Computed values

IrBiS (P213) (-3.6% uniaxial strain along [001]) was studied in DFT-HSE06, where its theoretical energy gap equals 1.4 eV.

Within WC, Zr4RuNi (P4/mmm) is found to have a theoretical energy gap of 0.0 eV.

SrCrO4 (Pnma) was studied in DFT (LDA), where its theoretical energy gap equals 2.6 eV. When SrCrO4 (P21/c) is measured, the band gap is 2.44 eV.

yttrium aluminum silicide (Y2Al3Si2) (C2/m) ((100) plane strained biaxially by -1.2%) was studied in HISS, where its theoretical energy gap equals 0.0 eV.

orpiment (arsenic trisulfide) (-1.2% [001] uniaxial strain) was studied in evGW0@r2SCAN, where its theoretical energy gap equals 2.9 eV. Experimentally, unstrained As2S3 (monoclinic, P21/c) has a band gap of 2.6 eV.

Within DFT-PBEsol, W3MoO12 (Pmm2) is found to have a theoretical energy gap of 0.3 eV.

Within sX-LDA, Be2BiP3Si2 (C2) is found to have a theoretical energy gap of 0.6 eV.

Within DFT-r2SCAN, strontium manganese phosphide (SrMnP) (P4/nmm) is found to have a theoretical energy gap of 0.0 eV.